Within r2SCAN on r2SCAN+rVV10 geometries, intact adsorbed WF6 on bare (0001)-oriented ruthenium surface (0.99 nm⁻² coverage) is found to have a work function with the adsorbate of 6.04 eV.

Intact adsorbed AlCl3 on Mo(110) slab with a p(2×1) array of O adatoms in threefold-coordinated hollows (½ monolayer) (0.89 nm⁻² coverage) was studied in r2SCAN on r2SCAN+rVV10 geometries (remark: at best metastable, as a reacted form is lower), where its work function with the adsorbate equals 5.33 eV.

Reacted ZnEt2 (split into C2H5Zn (on Ir) and C2H5 (on Ir)) on O-covered Ir(111) (0.25 ML, fcc sites, 2×2) (0.98 nm⁻² coverage) was studied in r2SCAN on r2SCAN+rVV10 geometries (remark: other products may be lower), where its work function with the adsorbate equals 5.26 eV.